| Compound | Symmetry | Theory | E_f [eV per atom] |
|---|---|---|---|
| Co2Cr3O12 | No. 198 | r2SCAN | -1.56 |
| Mo3Pd25In4 | No. 221 | r2SCAN | -0.26 |
| KSc3Zr2N6 | P-3m1 | r2SCAN | -1.86 |
| LiZrPd | P4/nmm | BEEF-vdW | -0.48 |
| InRh12Sb10Se13 | No. 143 | r2SCAN+rVV10 | -0.61 |
| SrMg2AlN3 | No. 58 | r2SCAN | -1.07 |
| Sr4Cu3ReO12 | No. 139 | r2SCAN+U | -1.94 |
| GaAlB2O6 | No. 15 | r2SCAN | -2.57 |